DFT results

r2SCAN+rVV10 gives rhombohedral Hg2Cd3Cl10 (space group R-3m) a density of 3.79 g/cm³ and a cohesive energy of 2.32 eV/atom.